Computed values

Within r2SCAN, Al3PAsSb (C222) is found to have a formation energy of -0.5 eV per atom. tetragonal Ga₂AgLiSe₄ (I4̄) was studied in r2SCAN, where its formation energy equals -0.8 eV per atom. Within optB88-vdW, AgSn2P3 (Cc) (remark: doubtful: it includes the strain energy of another functional's geometry) is found to have a formation energy of 0.0 eV per atom. orthorhombic SnMoTi₂ (Ama2) was studied in r2SCAN+SOC, where its formation energy equals -0.3 eV per atom. Within PET-OMat-S (machine-learned potential), tetragonal Al₂In (I4/mmm) is found to have a formation energy of 0.1 eV per atom. Within LDA, monoclinic In₃Hg₂CdSb₃Se₃ (Cm) (remark: doubtful: it includes the strain energy of another functional's geometry) is found to have a formation energy of -0.2 eV per atom. Within PBEsol, tetragonal Al₂Mg₆Ba (P4/mmm) is found to have a formation energy of -0.1 eV per atom. Within SevenNet-0 (machine-learned potential), tetragonal NbTiHf₂N (P4/mmm) is found to have a formation energy of -0.7 eV per atom. Within HSE06, tetragonal Al₂InPdBa (I4mm) is found to have a formation energy of -0.6 eV per atom. Sn3Si7 (I-4m2) was studied in SevenNet-l3i5 (machine-learned potential), where its formation energy equals 0.1 eV per atom. Within vdW-DF3-opt2, tetragonal Cu₄Mg₄As₃P (I4mm) is found to have a formation energy of -0.4 eV per atom. rhombohedral Al₇N₂P₅ (R3m) was studied in optB88-vdW (remark: doubtful: it includes the strain energy of another functional's geometry), where its formation energy equals -0.8 eV per atom.